compound	symmetry	system	method	remark	result
Y2BNBr2	-	O at the N position (O(N)) in a sheet, 1 in 4	vdW-DF-cx	-	electronic DOS in a window of about ±0.4 eV centered on the Fermi energy 0.262 states/eV per atom
orthorhombic Hf3ZrC2N2	Pmm2, #25	neutral missing N atom (v(N)) (next to 6 Hf), 32-atom cell	DFT-PBEsol	-	electronic DOS in a window of about ±0.4 eV centered on the Fermi energy 0.226 states/eV per atom
monoclinic Mn2AlAs	P21, #4	-	DFT-PBEsol	doubtful: the average over energy may be far from the value at the Fermi level itself, and can even change the other way	electronic DOS in a window of about ±0.4 eV centered on the Fermi energy 0.670 states/eV per atom; spin polarization P close to the Fermi level -17.68 %
orthorhombic HfZrC2	Pmmn, #59	neutral missing Zr atom (v(Zr)), 32-atom cell	DFT-PBE	-	electronic DOS in a window of about ±0.4 eV centered on the Fermi energy 0.251 states/eV per atom
rhombohedral ScGeSbTe4	R3m, #160	Sn at the Sb position (Sn(Sb)), 1 in 4	rVV10	-	electronic DOS in a window of about ±0.4 eV centered on the Fermi energy 0.134 states/eV per atom
orthorhombic TiNbSi4	F222, #22	-	DFT-PBEsol	-	electronic DOS in a window of about ±0.4 eV centered on the Fermi energy 0.281 states/eV per atom
rhombohedral Ga4AsSb3	R3m, #160	Si at the As position (Si(As)), 1 in 4	r2SCAN+D3(BJ)	doubtful	electronic DOS in a window of about ±0.4 eV centered on the Fermi energy 0.118 states/eV per atom
ThBiSe	P4/nmm	-	DFT-PBEsol	-	electronic DOS in a window of about ±0.4 eV centered on the Fermi energy 0.745 states/eV per atom
trigonal Sn2SSeTe2	P3m1, #156	Bi at the Te position (Bi(Te)) (site 2 of 2), 25% Bi	PBE+D3(BJ)	-	electronic DOS in a window of about ±0.4 eV centered on the Fermi energy 0.404 states/eV per atom
hexagonal WNbS2Se2	P-6m2, #187	As at the Se position (As(Se)), 12.5% As	vdW-DF-C09	-	electronic DOS in a window of about ±0.4 eV centered on the Fermi energy 0.435 states/eV per atom
rhombohedral CoSi2	R-3m, #166	neutral Co-on-Si antisite (Co(Si)), under -2.25% of biaxial strain in the (111) plane, 24-atom cell	DFT-PBEsol	-	electronic DOS in a window of about ±0.4 eV centered on the Fermi energy 0.404 states/eV per atom; net magnetic moment of the simulation cell (spin only) 0.061 μ_B; largest local spin magnetic moment μ_spin 0.049 μ_B
MgRh6As4	P-6m2	Ni substituting for Rh (4-fold site), 1 in 18	DFT-PBE	-	electronic DOS in a window of about ±0.4 eV centered on the Fermi energy 0.471 states/eV per atom
Li6CuAl	P-6m2	Ag substituting for Li (site 1 of 2), 8.33% Ag	MS2	-	electronic DOS in a window of about ±0.4 eV centered on the Fermi energy 0.355 states/eV per atom
monoclinic HfZrN2	Pm, #6	-	DFT (LDA)	-	electronic DOS in a window of about ±0.4 eV centered on the Fermi energy 0.305 states/eV per atom
C15 NaPt2	Fd-3m	Sr substituting for Na, 1 in 8	DFT-PBEsol	-	electronic DOS in a window of about ±0.4 eV centered on the Fermi energy 0.379 states/eV per atom
tetragonal Si2GeC	P-4m2, #115	neutral missing C atom (v(C)), 32-atom cell	DFT-PBE	-	electronic DOS in a window of about ±0.4 eV centered on the Fermi energy 0.271 states/eV per atom